{"compound": "KAg7Cd16Ga8S32", "space_group": "Cm", "system": "no spin", "method": "r²SCANh", "formation energy [eV per atom]": -0.78}
{"compound": "Rb2ZnGeTe4", "space_group": "I-42m, tetragonal", "method": "r²SCAN+rVV10", "formation energy [eV per atom]": -0.72}